Crystal  System  Method  Reactant Ir-N distance to the leaving group [Å]  Reactant Ir-O distance to the leaving group [Å]  Total WMBO to the leaving ligand  QTAIM charge of the leaving ligand in the reactant [e]  Vertical electronic dissociation energy (unrelaxed fragments) [kJ/mol]
gas-phase reaction Ir(acnac)3 → Ir(acnac)2 + acnac  acnac: 4-methylamino-3-penten-2-onato  PBE0-D3(BJ)  2.047  2.019  0.88  -0.50  562